{"formula": "HCN adsorbed on the Si-terminated (101̄1) surface of hexagonal MoSi₂", "xc": "rev-vdW-DF2", "remark": "this method missed its lab check on binding energies", "harmonic free energy of adsorption at 10 Pa (200 °C) [eV]": -0.76, "harmonic free energy of adsorption at 10 Pa (300 °C) [eV]": -0.49, "harmonic free energy of adsorption at 10 Pa (400 °C) [eV]": -0.22}
{"formula": "[In(C₂O₄)₃]³⁻ dissolved in water", "case": "distorted octahedral, singlet, ligand bound by 6 carboxyl O; ligand, in any protonation state: oxalate", "xc": "ωB97M-V/SMD//B3LYP-D4 with no outer waters", "intrinsic atomic orbital charge on In [e]": 1.57, "mean intrinsic atomic orbital charge per oxalate ligand [e]": -1.52}
{"formula": "wurtzite AlN with Y on 8.33% of the cation sites", "case": "(0001) film at -2% biaxial strain, one quasi-random Al44Y4N48 cell", "xc": "DFT (PBEsol)", "remark": "not checked against measurements", "lattice constant a [Å]": 3.111, "lattice constant c [Å]": 5.099}
{"formula": "CH₃CH(CH₃)CH₂CH(CH₃)CH₃* dissociation to CH₃CH(CH₃)CH₂C(CH₃)CH₃* + H* at the (0001) surface of ruthenium", "xc": "rev-vdW-DF2", "C-H distance in the transition state (breaking bond) [Å]": 1.59, "magnitude of the transition state's imaginary frequency (rigid slab) [cm-1]": 904, "net Bader charge on the adsorbate in the transition state [e]": -0.13, "zero-point correction to the forward barrier [eV]": -0.17}
{"formula": "reaction of water with Si(OH)₃–C(SiH₃)₃ (model compound for SiC or SiCO) that cleaves the Si–C linkage in aqueous solution", "case": "direct mechanism in pure water, no adduct, 3 extra explicit H2O", "xc": "ωB97M-V/SMD//B3LYP-D4", "remark": "this method missed its lab check", "Gibbs energy barrier at 25 °C (largest rise from the reactants or any minimum reached first) [kJ/mol]": 126.4, "log10 of the Eyring rate per bond in s⁻¹ (25 °C, in pure water)": -9.4}
{"formula": "one Cr atom on free-standing monolayer 1H-MoS2 with O in place of both S atoms of one column", "case": "at the transition state for passing through", "xc": "r2SCAN+rVV10", "remark": "the path crosses beside the opening", "deformation energy of the sheet [eV]": 4.57}
{"formula": "ordered Hf₀.₅Zr₀.₅O₂", "sg": "P1̄, No. 2", "case": "point defect Pb(Zr), alloy with ordered site occupancies", "xc": "r2SCAN with HSE06 band edges", "zero phonon line (hole capture at charge -2) [eV]": 2.96, "relaxation energy (hole capture at charge -2) [eV]": 0.84, "mean phonon energy (hole capture at charge -2) [meV]": 64, "lower bound on the Huang Rhys factor (hole capture at charge -2)": 13.2, "classical barrier to nonradiative capture (hole capture at charge -2) [eV]": 1.34, "emission width at 300 K (hole capture at charge -2) [eV]": 0.59}
{"formula": "oxygen interstitial (O_i) in a-In-Ga-Zn-O with In:Ga:Zn = 2:1:1", "case": "at a site where it rests at charge 0 as a peroxide ion, with O bonded to In at 2.18 Å, Ga at 2.19 Å, In at 2.24 Å, and O bonded to In at 2.11 Å, Fermi level at the conduction band minimum, against ½O2", "xc": "HSE06 hybrid DFT", "remark": "a learned potential made the glass; not checked against measurements, and a related check on crystals missed; one site in one model", "formation energy (charge 0) [eV]": 0.87, "formation energy (charge -2) [eV]": -0.70}
{"formula": "HF₂⁻-mediated Si–N bond breaking in the Si(OH)₃-NHSi(OH)₃ cluster model of silicon nitride in water", "case": "extra explicit waters: 3, etchant: 1 M, mechanism: associative", "xc": "ωB97M-V/C-PCM//B3LYP-D4", "remark": "this method missed its lab check; ωB97M-V's Si-N barriers are far below those from measured etch rates", "Gibbs energy barrier at 25 °C (largest rise from the reactants or any minimum reached first) [kJ/mol]": 47.5, "log10 of the Eyring rate per bond in s⁻¹ (25 °C, 1 mol/L of etchant)": 4.5}
{"formula": "4-layer stack of GaSe in AbbA BccB AbbA BccB stacking", "case": "stacking written from the bottom layer up, anion sites capitalized", "xc": "DFT-LDA", "remark": "not checked against measurements; the LDA lacks long-range dispersion", "interlayer binding energy (per interface) [meV/Å²]": 8.88}
{"formula": "AP-stacked bilayer HfSe₂ along the sliding path from AbC AcB to AbC BaC", "case": "biaxial strain of -2%, stacking sequence read from the bottom up, capital letters denote anions", "xc": "optB86b-vdW", "remark": "the same calculation in r2SCAN+rVV10 missed its lab check; rough, as the gap is nearly or fully closed; sensitive to the choice of valence shells", "width of a shear domain wall (Frenkel-Kontorova model) [nm]": 4.53}
{"formula": "interstitial O in amorphous InGaZnO4 of low density (4.75 g/cm³)", "case": "Fermi level at the conduction band minimum, against ½O2", "xc": "HSE06 hybrid DFT", "remark": "a learned potential made the glass; not checked against measurements, and a related check on crystals missed", "standard deviation over sites of the formation energy (charge 0) [eV]": 0.20, "standard deviation over sites of the formation energy (charge -2) [eV]": 0.32}
{"formula": "amorphous HfO₂ bearing 6.7 OH groups per square nanometer", "case": "O atom (bonded to C and Hf, and to Hf of the surface; accepting an H bond from O; one of 3 alike) of intact adsorbed Hf(OMe)4, at a coverage of 0.84/nm²", "xc": "PBEsol ΔSCF on r2SCAN+rVV10 geometries", "remark": "not checked against measurements; one small patch, and a learned potential made the glass", "core-level O 1s binding-energy shift (relative to O bonded to C and Hf in gaseous Hf(OMe)4) [eV]": -1.05}
{"formula": "a-Ga-Zn-O (Ga:Zn = 1:1) containing an H_i defect", "xc": "HSE06 (relaxed in HSE06)", "remark": "a learned potential made the glass; not checked against measurements; the RPA puts such levels lower in energy", "standard deviation over sites of the transition level (+1/-1, counting only the hydride at -1) [eV]": 0.18}
{"formula": "gas-phase dissociation ZnMe(OEt) → ZnMe + OEt", "xc": "CCSD(T)//ωB97X-D3(BJ)", "remark": "not checked against measurements; a structure keeps a stray imaginary mode", "bond dissociation energy at 0 K [eV]": 3.93}
{"formula": "amorphous AlOF", "case": "reaction Al* + 3 F* + 3 Hacac(g) → Al vacancy + Al(acac)3(g) + 3 HF(g) at a top Al atom (originally bonded to 4 F and 2 O), in a rebuilt form of the surface, 1.39 nm² cell", "xc": "RPBE//r2SCAN+rVV10", "remark": "r2SCAN+rVV10 missed its lab check on which materials etch; one site of one small amorphous model", "overall reaction energy per atom removed [eV]": 2.84}
{"formula": "clean Cu(111)", "case": "reaction [C4H9S]* + MoO2Cl2 → Cl* + [C4H9S]MoO2Cl at a full inhibitor layer of butanethiol (bound by BuSH → C4H9S* + ½ H2; 6.1 per nm²), less one molecule per cell,, 1.48 nm² surface unit cell, gas-phase pressure of 10 Pa", "xc": "transition-state theory on rev-vdW-DF2//r2SCAN+rVV10", "remark": "not checked against measurements; with estimated vibrations", "Arrhenius activation energy of desorption of the gaseous product (400 °C) [eV]": 0.91, "log10 of the rate constant of desorption of the gaseous product in s⁻¹ (400 °C)": 11.4}
{"formula": "Ga vacancy plus added H near the amorphous Al₂O₃/amorphous InGa₃Zn₂O₈ interface", "case": "2.2 Å from interface 1 on the amorphous InGa₃Zn₂O₈ side", "xc": "r2SCAN meta-GGA", "remark": "one site in one model; the defect moves or rebonds away from this site; not checked against measurements", "binding energy (positive if bound) relative to a free H atom (charge -2 before and after) [eV]": 4.71, "binding energy (positive if bound) relative to a free H atom (Fermi level at mid-gap of amorphous InGa3Zn2O8) [eV]": 4.54, "binding energy (positive if bound) relative to a free H atom (Fermi level at the CBM of amorphous InGa3Zn2O8) [eV]": 3.69}
{"formula": "gaseous Ir(CO)2⁺", "case": "singlet, cation of: dicarbonyliridium", "xc": "ωB97M-V//ωB97X-D3(BJ)", "remark": "a ground state's spin is unsure; the ion may have a lower form", "electronic energy of the triplet relative to the singlet [eV]": 0.09}
{"formula": "aqueous-phase acidic hydrolysis of the silicon–nitrogen bond by H₃O⁺ in silicon nitride modeled as the Si(OH)₃-NH₂ cluster", "case": "extra explicit waters: 2, etchant: 1 M, mechanism: associative", "xc": "ωB97M-V/C-PCM//B3LYP-D4", "remark": "this method missed its lab check; ωB97M-V's Si-N barriers are far below those from measured etch rates", "Gibbs energy barrier at 25 °C (largest rise from the reactants or any minimum reached first) [kJ/mol]": 35.6, "log10 of the Eyring rate per bond in s⁻¹ (25 °C, 1 mol/L of etchant)": 6.6}
{"formula": "the reaction TiBr2* + H* → TiBr* + HBr* on N/Ti-terminated TiN(100)", "xc": "rev-vdW-DF2", "remark": "this method missed its lab check; freeing the products takes more than this barrier; probably too high; only an estimate, as no saddle converged; a reactant or product has no intact minimum", "activation barrier from the separately adsorbed reactants [eV]": 2.53}
{"formula": "beta-Si3N4", "sg": "P63/m", "case": "P on Si's site next to P on Si's site, charge +1, spin 1/2, about C1 symmetry, nucleus: Si with 4 N at 1.73 to 1.76 Å, 2.94 Å from the atom with the most spin", "xc": "HSE06 hybrid DFT", "remark": "this charge is never the stable one", "net spin on the atom (in its Voronoi cell) [electrons]": 0.004, "net s spin on the atom (in its PAW sphere) [electrons]": 0.002, "net p spin on the atom (in its PAW sphere) [electrons]": 0.001, "net d spin on the atom (in its PAW sphere) [electrons]": 0.001}
{"formula": "Ni₃Si", "sg": "Pm3̄m, No. 221", "case": "N at a vacancy trap on the Ni sublattice, N adjacent to 5 Ni", "xc": "r2SCAN meta-GGA", "vibrational energy ħω of N in the fixed host (lowest of three modes) [meV]": 57, "vibrational energy ħω of N in the fixed host (middle of three modes) [meV]": 94, "vibrational energy ħω of N in the fixed host (highest of three modes) [meV]": 94}
{"formula": "Si(100)-(2×1), with one Br on each dimer atom", "case": "one impact of a neutral 35 eV Ar atom, incident along the normal, aimed at a point 0.1 Å from the highest Si atom, on a line that passes 0.77 Å from Br 2.1 Å above the top and 0.10 Å from Si at the top, slab at 0 K", "xc": "r2SCAN molecular dynamics", "remark": "not checked against measurements; a longer run might end differently; one trajectory, not a mean", "number of the slab's bonds left broken (between the atoms that remain, after relaxing)": 3, "number of new bonds in the slab (between the atoms that remain, after relaxing)": 3}
{"formula": "amorphous SiO₂ with 4.1 OH groups per square nanometer", "case": "reaction O-H* + SiMe3(OEt) → O-SiMe3* + EtOH (first ligand exchange), surface supercell of 1.45 nm²", "xc": "r2SCAN+rVV10", "remark": "not checked against measurements; one patch of a glass that a learned potential made", "adsorption energy before reaction (negative if bound) [eV]": -1.04, "reaction energy (from the separated reactants to the separated products) [eV]": -0.46, "reaction energy (from the separated reactants to the adsorbed products, before desorption) [eV]": -1.14, "desorption energy of the gaseous product [eV]": 0.68}
{"formula": "ZrO₂, tetragonal, S.G. P42/nmc, cation sites 6.25% Si and 6.25% Ce", "case": "no applied stress, one SQS realization with cell contents Zr₂₈Si₂Ce₂O₆₄", "xc": "DFT-LDA", "remark": "not checked against measurements; the cell is held, and may deform if free", "mean optical permittivity": 5.62}
{"formula": "YAG (Y₃Al₅O₁₂)", "case": "point defect Pᵢ", "xc": "DD-RSH-CAM", "remark": "a lower state may be missing; the guest may have taken a host atom's site; this method missed its lab check", "lowest stable charge [e]": -3}
{"formula": "Si₂N₂O with an amorphous structure", "case": "one Ar atom, at one cell's bottleneck, in a ring of 6 Si, 5 N and 1 O atoms, centred 1.82 Å from the nearest atom of the undisturbed glass, closest contact Ar to N 2.39 Å, at the transition state", "xc": "r2SCAN+rVV10", "remark": "a learned potential made the glass", "Bader charge of Ar [e]": -0.06, "largest displacement of an atom of the glass [Å]": 0.58, "strain energy of the glass [eV]": 1.84}
{"formula": "In-site-doped In₂O₃ (Ia-3) with [Hf]/([Hf] + [In]) = 3.12% (9.5×10²⁰ cm⁻³)", "case": "periodic supercell, dopant charge state q = 0, site next to 6 O, undoped r2SCAN cell parameters, site point group 2, SOC not included", "xc": "HSE06 on r2SCAN geometries", "remark": "not checked against measurements; another form is close in energy, and other methods may prefer it", "Fermi level above the conduction band edge (undoped host with as many electrons in rigid bands) [eV]": 1.201, "density of states at the Fermi level (undoped host with as many electrons in rigid bands) [per eV per cm³]": 1.5e+21}
{"formula": "diamond-cubic Ge", "case": "V(Ge)–Fᵢ complex, total spin moment of 1 μB in the 0 charge state and 2 μB in the -1 charge state", "xc": "HISS", "remark": "the spin is unsure; such values missed their lab check", "emission width at 0 K (electron capture at charge 0) [eV]": 0.09, "emission width at 0 K (hole capture at charge -1) [eV]": 0.07}
{"formula": "4H-SiC", "case": "V(C)–V(Si) complex, 4H host, hh configuration on the C and Si sublattices, +1 charge state, spin-3/2, near-C3v symmetry", "xc": "PBEsol on HSE06 geometries", "remark": "such values missed their lab check; a state with opposed spins is lower; not HSE06's ground state; not a gapped ground state in this method; not corrected for spin contamination", "zero-field splitting D (spin-spin part only) [MHz]": 1191, "size of the zero-field splitting E (spin-spin part only) [MHz]": 0.00}
{"formula": "Si₄O₅N₂ with an amorphous structure", "case": "one Xe atom, lowest-energy interstitial site of one cell, centre 2.58 Å from the nearest pristine host atom, shortest contact with the host Xe···O 2.91 Å", "xc": "PBE0-D3(BJ) on r2SCAN+rVV10 geometries", "remark": "not checked against measurements; a learned potential made the glass", "solution energy (from the free gas, negative if bound) [eV]": 0.48}